Ba6Al3InO12 (Amm2) by HSE06 (remark: doubtful: it includes the strain energy of another functional's geometry) -> mixing enthalpy with respect to I4/mmm Ba3In2O6 and I4/mmm Ba3Al2O6 4.473 meV atom⁻¹
Ba6AlIn3O12 (Amm2) by r2SCANh (remark: doubtful: it includes the strain energy of another functional's geometry) -> mixing enthalpy with respect to I4/mmm Ba3In2O6 and I4/mmm Ba3Al2O6 4.816 meV atom⁻¹